Calculations on MnNi₃Ga₂ (P3̄m1) with DFT (r2SCAN) (remark: elastically unstable) yield an elastic constant (C11) of 282 GPa, an elastic constant (C12) of 137 GPa, an elastic constant (C13) of 91.7 GPa, an elastic constant (C33) of 310 GPa, an elastic constant (C44) of 37.8 GPa and an elastic constant (C14) of -54.2 GPa.